We ran r2SCAN+rVV10 on Cl2/m-ZrO2(-111) (clean surface) (molecular adsorption, coverage 0.75 nm⁻²) (remark: at best metastable, as a reacted form is lower in r2SCAN+rVV10) and found that its shortest bond from adsorbate Cl to surface Zr is 2.68 Å and its largest change in Cl-Cl bond length on adsorption is 0.081 Å.
When an N atom (bonded to 2 C and Si) of intact adsorbed SiH2(NMe2)2 on bare NiAl(110) (coverage 1.08 per nm²) is calculated with RPBE ΔSCF on r2SCAN+rVV10 geometries (remark: not checked against measurements; the hole is probably overscreened in this small cell), the core-level N 1s binding-energy shift (relative to N bonded to 2 C and Si in gaseous SiH2(NMe2)2, after adding the adsorbate-free surface's work function) is -0.45 eV.